DFT results

r2SCAN+U predicts that K3Co2F7 in C2 has a NN Co–F separation of 2.02 Å and a NN K–F separation of 2.61 Å.